amorphous mixed oxide of indium, gallium and zinc in the atomic proportions 4:1:1, O atom (bonded to 3 In; to 4 In without the defect; 2.56 Å from the defect) at an O vacancy holding one H (charge -1; as H on metal; the missing O was bonded to 3 In and 1 Ga; nearest metals In at 2.2 Å, In at 2.2 Å, Ga at 2.6 Å, In at 2.9 Å and In at 3.0 Å)
functional: HSE06 on r²SCAN geometries
remark: such values missed their lab check; a learned potential made the glass; metals trap two of the electrons, and in HSE06 such forms are almost never as stable as charge +1; includes a lasting rearrangement of the glass
¹⁷O quadrupolar coupling constant C_Q: 3.68 MHz

a rearranged form of bare β-Ga2O3(010), after adsorbing 10.2 H per nm², 1.37 nm² cell
functional: RPBE//r²SCAN+rVV10
remark: a rebuilt layer, which a real surface needn't reach
change in the vacuum level from the unmodified surface, with potentials aligned deep in the slab: -1.47 eV

fluorite-type AuGa2
functional: LAK
remark: not checked against measurements
ρ₀λ product (constant mean free path approximation): 10.9 ×10⁻¹⁶ Ω m²

a-In-Ga-O (cation ratio In:Ga = 3:1), O atom (bonded to 2 In and 1 Ga; 2.15 Å from the defect) at an O vacancy holding two H (charge +2; as one H on metal and a hydroxyl; the missing O was bonded to 1 In and 2 Ga; nearest metals In at 1.8 Å, Ga at 1.8 Å, Ga at 2.7 Å, Ga at 2.9 Å and Ga at 3.5 Å)
functional: HSE06 on r²SCAN geometries
remark: such values missed their lab check; a learned potential made the glass
¹⁷O quadrupolar coupling constant C_Q: 4.68 MHz

HfNiP (Pnma), DFT-r2SCAN optimised structure, b_0 < a_0 < c_0
functional: r2SCAN meta-GGA
ballistic conductance per unit area across the (111) plane: 0.340 ×10¹⁵ S/m²

Ru(0001) (clean surface), tricarbonyl(trimethylenemethane)ruthenium adsorbed on a full inhibitor layer of trimethylamine (bound by NMe3 → C3H8N* + ½ H2; 3.2 per nm²), less one molecule per cell,, 1.57 nm² of surface per supercell
functional: rev-vdW-DF2//r²SCAN+rVV10
remark: not checked against measurements; it binds more strongly between the inhibitors
E_ads of the molecule (negative = bound): -0.66 eV

the gas-phase dissociative electron attachment e⁻ + HfH2F2 → HfH2F + F⁻
functional: CCSD(T)//ωB97X-D3(BJ)
remark: not checked against measurements; a structure keeps a stray imaginary mode
thermochemical threshold at 0 K: 3.93 eV

Hf0.5Zr0.5O2:Ti (Pca2₁, Ti on 9.38% of cation sites), unstressed, a single quasi-random Zr15Hf14Ti3O64 supercell, uniform P reversal in which polar and spacer layers trade places
functional: r²SCAN+rVV10
remark: another path to the same state is lower
V_TS per cation: 35.21 Å3
calculated band-gap energy (at the transition state): 3.8 eV

M-phase (P21/c) ZrO2 (011) film with 3 layers of metal ions and vacuum on both sides, bare surfaces
functional: HSE06 on r²SCAN+rVV10 geometries
remark: not checked against measurements
surface formation energy (mean of both faces): 1.6 J/m^2
ΔE vs. bulk monoclinic (P21/c): 1232.9 meV per cation
absolute electrostatic potential energy difference between the vacuum regions on either side of the slab: 0.70 eV

amorphous SiO2 with 4.1 OH per nm², WCl5 adsorbed on a full inhibitor layer of (dimethylamino)trimethylsilane (bound by SiMe3(NMe2) + H* → SiC3H9* + C2H7N; 2.8 per nm²), 1.45 nm² cell
functional: transition-state theory on HSE06-D3(BJ)//r²SCAN+rVV10
remark: not checked against measurements; one patch of a glass that a learned potential made; the slab has a lower form; with estimated vibrations
log10 of the rate coefficient for molecular desorption in s⁻¹ at 250 °C: 11.1
log10 of the rate coefficient for molecular desorption in s⁻¹ at 400 °C: 12.4
log10 of the rate coefficient for molecular desorption in s⁻¹ at 550 °C: 13.2

MgNi2P (Pnma), DFT structure at the r2SCAN level, a axis longest and c shortest
functional: LAK
ballistic conductance per unit area across the (001) plane: 0.337 ×10¹⁵ S/m²
ballistic conductance per unit area across the (100) plane: 0.210 ×10¹⁵ S/m²
ballistic conductance per unit area across the (010) plane: 0.315 ×10¹⁵ S/m²
ballistic conductance per unit area across the (110) plane: 0.264 ×10¹⁵ S/m²
ballistic conductance per unit area across the (101) plane: 0.316 ×10¹⁵ S/m²
ballistic conductance per unit area across the (011) plane: 0.344 ×10¹⁵ S/m²

α-AlF3, (11-20) surface, reaction Al* + 3 F* + 2 CH4(g) → Al vacancy + AlF(CH3)2(g) + 2 HF(g) at a top Al atom (originally bonded to 5 F), periodic surface cell, 1.39 nm² in area
functional: RPBE//r²SCAN+rVV10
remark: r2SCAN+rVV10 missed its lab check on which materials etch
overall energy of reaction per atom etched: 5.78 eV

cubic dysprosia, Mg(Dy), Wyckoff 8a site with 6 O neighbours, mean distance 2.28 Å, under the most favourable growth conditions, Δμ_Mg = -4.85 eV and Δμ_Dy = -7.83 eV relative to the elemental phases
functional: r²SCAN with HSE06 band edges + a polaron self-interaction correction
remark: the guest's 4f shell is frozen; not checked against measurements
E_form at the VBM (q = 0): 2.31 eV

pair of neutral Pd and Au atoms in vacuum, spin treatment: unrestricted, state: lowest found
functional: scalar-relativistic r²SCAN
remark: spin-contaminated, so the true ground state's may differ
N_α − N_β at R = 0.45 Å: 1
N_α − N_β at R = 0.5 Å: 1
N_α − N_β at R = 1.3 Å: 1

molybdenum monocarbide (MoC) (P-6m2), vacancy-assisted cobalt migration, on the Mo sublattice, in a pair with one Mo vacancy
functional: r2SCAN meta-GGA
remark: not checked against measurements
binding energy of the solute–vacancy pair (positive values mean binding): 0.19 eV

Mo(110) (clean surface), reaction Ru(tmm)(CO)3 → C7H5O3Ru* + H* (by C-H scission; Ru(tmm)(CO)3 = tricarbonyl(trimethylenemethane)ruthenium) at a full inhibitor layer of butanal (bound by butanal → C4H7O* + ½ H2; 5.9 per nm²), 1.54 nm² surface unit cell, gas-phase pressure of 10 Pa
functional: transition-state theory on r²SCAN+rVV10
remark: not checked against measurements; a higher saddle may lie on the way; an unconfirmed saddle; the inhibitors move aside, over an unknown barrier; with estimated vibrations
k_B T² d ln k/dT for the reaction from the adsorbed state at 250 °C: 3.04 eV
log10 of the prefactor of the reaction from the adsorbed state in s⁻¹ at 250 °C: 10.6
log k (base 10, k in s⁻¹) for the surface reaction from the adsorbed state at 250 °C: -18.7
log10(k_−1/s⁻¹) for the reverse step at 250 °C: 4.2
base-10 logarithm of the reactive sticking coefficient, 250 °C: -32.6

CH3C(CH2)CH3* dissociation to CH3C(CH)CH3* + H* at the (110) surface of tungsten
functional: r²SCAN+rVV10//rev-vdW-DF2
remark: the same calculation in rev-vdW-DF2 missed its lab check
intrinsic activation energy of the surface step, from the adsorbed reactant: 0.46 eV
transition-state energy relative to the gas-phase reactant: -1.56 eV

zinc-blende SiGe (F-43m), V(Ge)–Sb(Si) complex, atomically ordered alloy, net magnetization 0 μB/cell (q = -1), 1 μB/cell (q = -2)
functional: DD-r²SCAN
remark: it has rearranged away from the named sites; the same atoms are lower as another defect
(-2/-1) level relative to the valence band maximum: 0.58 eV
(-2/-1) level's depth below the conduction band minimum: 0.52 eV

β-silicon nitride, P(N), Wyckoff position 6h, coordinated by 3 Si at 1.74 Å on average
functional: r²SCAN with HSE06 band edges
remark: a charge may not be stable; a further charge may be stable; the carriers may be the host's own
maximum stable charge state: 2 e

rhombohedral BTO (R3m), Sr(Ti)
functional: r2SCAN meta-GGA
number of unpaired spins in charge state -1: 1
number of unpaired spins in charge state -2: 0.0

pair of neutral Be and La atoms in vacuum, lowest-energy state found, zero impact parameter, as a function of c.m. collision energy
functional: scalar-relativistic Hartree-Fock
remark: not checked against measurements
distance of closest approach r_0 at E = 1 eV: 2.104 Å
distance of closest approach r_0 at E = 3 eV: 1.828 Å
distance of closest approach r_0 at E = 10 eV: 1.473 Å
distance of closest approach r_0 at E = 30 eV: 1.171 Å
distance of closest approach r_0 at E = 100 eV: 0.853 Å
distance of closest approach r_0 at E = 300 eV: 0.603 Å

an O vacancy with added 2 F near the interface of amorphous Al2O3 on amorphous InGaZnO4, 1.6 Å into the amorphous InGaZnO4 from interface 2
functional: r2SCAN meta-GGA
remark: one site in one model; includes a wider rearrangement of the stack; a lower structure may be missing; not checked against measurements
energy of reaction for passivation, atoms referenced to F2 molecules, Fermi energy at midgap of a-InGaZnO4 (negative = exothermic): -5.41 eV
reaction energy of defect + 2 HF → passivated defect + H2 (negative if exothermic), Fermi level at mid-gap of amorphous InGaZnO4: 0.22 eV

gas-phase reaction NiCl2(py) → NiCl2 + pyridine, py: pyridine
functional: ωB97M(2)//PBE0-D3(BJ)
remark: this method missed its lab check
bond strength as the dissociation enthalpy at T = 298 K: 138.2 kJ/mol

YAG (yttrium aluminum garnet), Ni(Al), Wyckoff 16a site with 6 O neighbours, mean distance 1.92 Å, under the most favourable growth conditions, Δμ_Ni = -1.31 eV and Δμ_Al = -6.84 eV relative to the elemental phases
functional: r²SCAN with HSE06 band edges
remark: the defect may not keep this charge in a larger cell; not checked against measurements
E_form at the VBM (q = -2): 10.19 eV

gas-phase dissociation SbCl2(NHMe) → SbCl(NHMe) + Cl
functional: r²SCAN-D4//ωB97X-D3(BJ)
remark: not checked against measurements
bond cleavage energy at 0 K: 3.51 eV

OH-terminated amorphous HfO2 (6.7 OH nm⁻²), reaction [I]* + HfCp(NMe2)3 → NMe2* + [I]Hf(C5H5)(NMe2)2 (HfCp(NMe2)3 = (cyclopentadienyl)tris(dimethylamido)hafnium) at a full inhibitor layer of iodoethane (bound by EtI → C2H5* + I*; 1.7 per nm²), 1.19 nm² of surface per supercell
functional: ωB97M-V//r²SCAN+rVV10
remark: not checked against measurements; from a constrained structure, not a true saddle; one patch of a glass that a learned potential made
apparent activation energy relative to the separated reactants: -0.02 eV
activation barrier from the adsorbed state: 1.10 eV

As dangling bond with mixed Al/Ga/In back bonds (one of each) near the As-terminated In0.5Ga0.5As(001)/Al2O3 interface, 1.0 Å into the In0.5Ga0.5As from interface 2, the lower As-terminated (001) face of In0.5Ga0.5As against Al2O3, total charge 0, reaction: As-H + H2O → As-OH + H2
functional: HISS
remark: one path at one site in one model; an end point may not be fully relaxed; not checked against measurements
E_final − [E(isolated neutral passivated site) + E(H2O, gas)]: 1.20 eV

Cu2O(100) with 5.6 bridging OH per 100 Å² (model for the native oxide on copper), reaction Ru(EtCp)(NC4H4) → C11H12NRu* + H* (by C-H scission; Ru(EtCp)(NC4H4) = (ethylcyclopentadienyl)(pyrrolyl)ruthenium), 1.43 nm² of surface per supercell
functional: rev-vdW-DF2//r²SCAN+rVV10
remark: r2SCAN+rVV10 missed its lab check on barriers
activation barrier from the adsorbed state: 1.54 eV
apparent activation energy relative to the separated reactants: 0.57 eV

hydroxylated (0001) surface of α-Al2O3 at a bridging OH coverage of 15.3 nm⁻², band of the rock of SiH2 bonded to Cl and O (mixed with the twist of SiH2 bonded to Cl and O; one mode per cell) at the reacting site after the step O-H* + SiH2Cl2 → O-SiH2Cl* + HCl, computational cell 1.4 nm² in area
functional: r²SCAN+rVV10
remark: not checked against measurements; the product may have lower forms
infrared band strength per cell for out-of-plane polarisation: 1.8 km/mol

Sc/Nb co-substituted Pca2₁ ZrO2 (Sc on 12.5% of cation sites, Nb on 12.5% of cation sites), no applied stress, one SQS realization with cell contents Zr24Sc4Nb4O64
functional: r2SCAN meta-GGA
remark: not checked against measurements
K_VRH: 183 GPa
G_H: 101 GPa

amorphous mixed oxide of indium, gallium and zinc in the atomic proportions 1:3:6, O atom (bonded to 1 In, 1 Ga and 1 Zn; 1.67 Å from the defect) at interstitial H (charge -1; as a hydroxyl; nearest metals Ga at 2.4 Å, Zn at 2.6 Å, In at 2.7 Å, In at 2.7 Å and Zn at 3.0 Å)
functional: r2SCAN meta-GGA
remark: not checked against measurements; a learned potential made the glass; metals trap two of the electrons, and in HSE06 such forms are almost never as stable as charge +1; without the cell's charged background, about 0.2 eV higher per unit of positive charge; with the core hole its sign may differ
O 1s binding energy shift in the initial-state approximation, relative to the O mean in the pristine film: 0.43 eV
O 1s binding energy shift without final-state effects, relative to the same atom in the absence of the defect: 0.44 eV

P substituting for Si at the Σ11 (113)[1-10] symmetric tilt grain boundary in fluorite CoSi2, 1.07 solute atoms per nm²
functional: LAK + Landauer transport
remark: the same calculation in r2SCAN missed its lab check on pure metals' clean boundaries; may not be converged
segregation-induced change in GB specific resistance: 0.17 fΩ m²
specific resistance: 2.23 fΩ m²
mean reflection coefficient for electrons: 63.9 %
ballistic Landauer conductance per unit area: 0.2864 ×10¹⁵ S/m²